First-principles data

- Sc₃AlN₄ (space group #8): DFT (PBEsol) (remark: doubtful: it relaxed to a cell whose proportions differ from the given one's by over 8%) orientationally averaged effective hole mass (harmonic average) 0.375 m₀
- GeSn₃S₅Se₃ (space group #6), (001)-plane biaxial strain: +0.8%: DFT (LDA) (remark: doubtful: the k-points may have missed a band edge, or a crossing of bands) orientationally averaged effective hole mass (harmonic average) 0.608 m₀
- PbCd₃S₂Se₂ (space group #8), (100)-plane biaxial strain: -1%: DFT (PBEsol) (remark: doubtful) orientationally averaged effective hole mass (harmonic average) 0.754 m₀
- YInGaN₃ (space group #12): DFT (PBE) (remark: doubtful) orientationally averaged effective hole mass (harmonic average) 0.668 m₀